First-principles data

1. PSeCl in P3m1: r²SCAN+D3(BJ) hole conductivity effective mass (directional harmonic mean) 0.771 mₑ
2. BaGe2 in I4_1/amd, fixed BaSi2 cell: r²SCAN electrical resistivity at 300 K 81.3 μΩ-cm
3. Au3PtGa4 in P4/mmm: optB88-vdW (remark: doubtful: it includes the strain energy of another functional's geometry) formation energy per atom -0.11 eV/atom
4. Rb4SSe in R-3m: r²SCAN average electron effective mass 0.34 mₑ